First-principles data

r²SCAN+rVV10 predicts that RbMgCrF6 (P312) has a maximum local spin moment of 2.554 μ_B.
GGA-PBEsol gives a neutral vacancy on the Co sublattice in tetragonal Ga2CoIr2FeHf2 (P-4m2) (32 atoms/cell) a maximum local spin moment of 0.856 μ_B.